Sc on Hf's site next to interstitial H in monoclinic HfO2 [P21/c] (charge +1, spin 1/2, about C1 symmetry, nucleus: Sc with 7 O at 2.10 to 2.27 Å and 1 H at 2.27 Å, part of the defect, 2.27 Å from the atom with the most spin) was studied in DD-PBE0 on HSE06 geometries (remark: transition-metal guests' couplings missed their lab check), where its ⁴⁵Sc isotropic hfc constant equals -9.76 MHz and its (A$_∥$ − a$_{iso}$)/2 for the ⁴⁵Sc nucleus equals -0.30 MHz.
Within r2SCAN+rVV10, polar o-Hf$_{0.5}$Zr$_{0.5}$O$_2$ with 12.5% of the cations replaced by La and 3.12% of the O sites left vacant as compensation (clamped to the polar phase's (001) plane at -2% biaxial strain, in its own lowest orientation, one quasi-random Hf14Zr14La4O62 cell) is found to have an average Bader charge of La of 2.15 e, an average Bader charge of Hf of 2.72 e, an average Bader charge of Zr of 2.67 e and an average Bader charge of O of -1.35 e.
Within r2SCAN-D4/SMD//B3LYP-D4, the aqueous reaction H3PO4 + Ga(OH)2(NHGaCl2(H2O))(H2O) → P(O)(OH)2(OGaCl2(H2O)) + Ga(OH)2(NH2)(H2O) (undissociated molecules at 1 mol/L in pure water, no explicit solvent) (remark: checked against only a few measurements) is found to have a free energy of reaction ΔG$_r$ (T = 25 °C) of -30.3 kJ mol⁻¹.
Within RPBE//r2SCAN+rVV10, the etch step (*O)2SiF2 + HF(g) + H2O(g) → (*O)SiF3 + *OH + H2O(g) (HF breaking the Si-O back bond, with H2O as the proton's relay) on amorphous SiO$_2$ surface with 4.1 fluorine atoms per square nanometer (at the Si that starts bonded to F at 1.56, F at 1.58, O at 1.60 and O at 1.61 Å, whose 1.61 Å bond breaks, 1.45 nm² cell) (remark: r2SCAN+rVV10 missed its lab check on barriers; one patch of a glass that a learned potential made; one site of one small amorphous model; the surface is metastable, as it has a lower form) is found to have an E$_{act}$ (adsorbed reactants → TS) of 0.35 eV, a saddle-point energy relative to the separated-reactant asymptote of 0.33 eV and a reverse barrier height measured from the adsorbed product state of 0.62 eV.
rhodium (111) surface, bare before adsorption, with 1.3 × 10¹⁴ S atoms/cm² adsorbed (0.75 nm² cell) was studied in r2SCAN+rVV10 (remark: r2SCAN+rVV10's magnetism here may be an artefact), where its mean QTAIM charge of added sulfur bonded to 3 neighbouring Rh in an fcc hollow equals -0.28 e and its mean bond length d_S–Rh of an fcc-site S adatom bonded to 3 Rh equals 2.243 angstrom.
The reaction N-H* + N-Sn(NMe2)3* → (N)2Sn(NMe2)2* + HNMe2 (later ligand exchange; following N-H* + Sn(NMe2)4 → N-Sn(NMe2)3* + HNMe2; the grafted Sn is bonded to one NH of the surface) on β-Si$_3$N$_4$(0001) surface with 6.0 NH$_2$/nm² and 6.0 NH/nm² (1.50 nm² cell) was studied in HSE06-D3(BJ)//r2SCAN+rVV10 (remark: r2SCAN+rVV10 missed its lab check on barriers; may be largely strain), where its barrier height ΔE‡ equals 1.29 eV and its E$_a$,rev (from adsorbed products) equals 1.04 eV.
Within optB88-vdW//rev-vdW-DF2, the reaction CH3CH(CH3)OH* → CH3CH(CH3)O* + H* on Mo(110) precovered with 5.3 Br per nm² (1.12 nm² cell) (remark: the same calculation in rev-vdW-DF2 missed its lab check on clean surfaces' barriers; the layer rearranges into a higher form than its reference, and a lower one may exist) is found to have an energy barrier for the surface reaction from the adsorbed initial state of 0.52 eV.
H$_2$* → 2 H* on I-precovered Ir(111) (5.8 I/nm²) (1.03 nm² cell) was studied in optB88-vdW//rev-vdW-DF2 (remark: the same calculation in rev-vdW-DF2 missed its lab check on clean surfaces' barriers; no saddle, as the path falls straight to the products), where its ΔE from the separately adsorbed products to the top of the proposed path equals 0.83 eV and its energy of the highest point on the proposed path relative to the gas-phase reactant equals -0.07 eV.